First-principles data

Calculations on RuH(PF3)4* → Ru(PF3)4* + H* on the Al-terminated RuAl(100) surface with rev-vdW-DF2 (remark: this method puts whole depositions too far uphill) yield a reaction energy relative to isolated adsorbed species, without coadsorbate interactions of -0.53 eV.
With rev-vdW-DF2, we obtain for the reaction RhO(EtCp)* → RhO* + (EtCp)* on Rh(211) (remark: this method puts whole depositions too far uphill; a bond is so stretched that an adsorbate may be little more than its pieces) a reaction energy relative to isolated adsorbed species, without coadsorbate interactions of -0.06 eV.
With rev-vdW-DF2, we obtain for the surface reaction CH3OH(ads) + F(ads) → CH3O(ads) + HF(ads) on Ru(0001) (remark: not checked against measurements) a reaction energy relative to isolated adsorbed species, without coadsorbate interactions of 0.10 eV.
Calculations on the reaction ZnEt2 → ZnEt* + Et* (ZnEt2 = diethylzinc) at a full inhibitor layer of (dimethylamino)trimethylsilane (bound by SiMe3(NMe2) → SiC5H14N* + ½ H2; 2.0 per nm²) on bare Mo(110) slab (1.54 nm² surface unit cell) with rev-vdW-DF2//r2SCAN+rVV10 (remark: not checked against measurements; the inhibitors move aside, over an unknown barrier) yield a ΔE_rxn (separated reactants → adsorbed products) of -1.52 eV.